DFT results

[AM05] ordered Sn0.75Ge0.25O2 (Immm): computed smallest direct gap = 1.045 eV
[HSE06+D3] Sc2H2FBr3 (P3m1), +2.25% shear strain between [11-20] and [0001]: computed smallest direct gap = 4.109 eV, energy relative to the unstrained cell = 0.247 meV/atom, shear stress = 0.072 GPa